First-principles data

DFT-r2SCAN run on CeRu3C in Pm-3m finished: energy of formation = -0.26 eV/atom
DFT-r2SCAN run on RhRbO₂ in No. 166 finished: energy of formation = -1.19 eV/atom
DFT-r2SCAN run on Cs₂SiTe₃ in No. 12 finished: energy of formation = -0.82 eV/atom
DFT-r2SCAN run on Mg₅CaSbAs₃ in No. 156 finished: energy of formation = -0.86 eV/atom